Calculated properties

crystal	functional	remark	Gibbs free energy change on adsorption (harmonic) at 200 °C and 10 Pa [eV]	Gibbs free energy change on adsorption (harmonic) at 300 °C and 10 Pa [eV]	Gibbs free energy change on adsorption (harmonic) at 400 °C and 10 Pa [eV]
CH₃C(CH₂)CH₃ adsorbed on the Si-terminated TaSi₂(10-12) surface	r²SCAN+rVV10//rev-vdW-DF2	the same calculation in rev-vdW-DF2 missed its lab check on binding energies	0.24	0.52	0.80
Si₂H₆ adsorbed on C49 TiSi₂(021) with Si termination (a < c < b setting)	rev-vdW-DF2	this method missed its lab check on binding energies	0.78	1.01	1.24
CH3OH adsorbed on Si-terminated Mo5Si3(110)	r²SCAN+rVV10//rev-vdW-DF2	the same calculation in rev-vdW-DF2 missed its lab check on binding energies	0.47	0.72	0.96
CH₃NC(CH₃)NCH₂* on Co(0001)	rev-vdW-DF2	this method missed its lab check on binding energies	-1.08	-0.79	-0.50
SiHF₃(ads) on NiSi(111) with Ni/Si termination	r²SCAN+rVV10//rev-vdW-DF2	the same calculation in rev-vdW-DF2 missed its lab check on binding energies	0.82	1.03	1.24
HCN* on Ru(0001)	optB88-vdW//rev-vdW-DF2	the same calculation in rev-vdW-DF2 missed its lab check on binding energies	-0.65	-0.39	-0.14
SiCl₂* on Ir(111)	r²SCAN+rVV10//rev-vdW-DF2	the same calculation in rev-vdW-DF2 missed its lab check on binding energies	-2.84	-2.58	-2.32
C₂H₂ on (010)-oriented ScSi with a mixed Sc/Si terminating layer (crystal axes chosen so that c < a < b)	optB88-vdW//rev-vdW-DF2	the same calculation in rev-vdW-DF2 missed its lab check on binding energies; the program warned about an electronic state	-0.80	-0.54	-0.28
Al(CH₃CH(CH₂)CH₃)Br₂ on the Al-terminated γ-TiAl(110) surface	RPBE//rev-vdW-DF2	the same calculation in rev-vdW-DF2 missed its lab check on binding energies	0.59	0.87	1.15
CH₃OH(ads) on CoAl(110) with Al/Co termination	r²SCAN+rVV10//rev-vdW-DF2	the same calculation in rev-vdW-DF2 missed its lab check on binding energies; the slab's lower magnetic state isn't used	0.50	0.73	0.95
PhMe adsorbed on Mo(110)	r²SCAN+rVV10//rev-vdW-DF2	the same calculation in rev-vdW-DF2 missed its lab check on binding energies	-1.51	-1.22	-0.93
cyclic CH₂CH₂CH₂CH₂CH₂CH₂ adsorbed on the Si-terminated TiSi(210) surface (lattice parameters b < c < a)	rev-vdW-DF2	this method missed its lab check on binding energies	0.55	0.78	1.00